Calculated properties

[DFT-HSE06] monoclinic HfO2 (#14), Re-on-Hf substitution, total magnetization (μB): 0 for q = +3, 1 for q = +2 (remark: such values missed their lab check): emission linewidth at 0 K for electron capture by the +3 charge state = 0.52 eV
[HISS] diamond cubic Si, B-Zn pair (B_Si–Zn_Si), total magnetization (μB): 1 for q = 0, 0 for q = -1 (remark: the spin is unsure; such values missed their lab check): emission linewidth at 0 K for electron capture by the 0 charge state = 0.18 eV, emission bandwidth at 0 K for hole capture by a center of charge -1 = 0.13 eV